crystal  space group  functional  result
Pu2SbTe  P4/mmm, #123  r2SCAN+rVV10  ε1 at 633 nm 6.3; ε2 at 633 nm 9.0
YPd3AuB  P6/mmm, #191  r2SCAN meta-GGA  plasma frequency ωp 4.51 eV; √⟨v_F²⟩ 5.96 ×10⁵ m/s; ρ·λ 15.6 ×10⁻¹⁶ Ω m²; min. plasma freq. 3.90 eV; largest principal plasma frequency 5.54 eV; product of resistivity and electron mean free path along the most favourable axis 12.3 ×10⁻¹⁶ Ω m²
Ba3CaTiWO9  P63mc  r2SCAN shifted to the HSE06 gap  long-wavelength refractive index 2.03; electronic dielectric constant 4.11; n at 589 nm 2.08; long-wavelength birefringence 0.031; birefringence Δn at 589 nm 0.033; Abbe's number 30
La8CoIn2  C2/m, #12  r2SCAN meta-GGA  mean Co spin magnetic moment including the spin polarization it induces 0.49 μ_B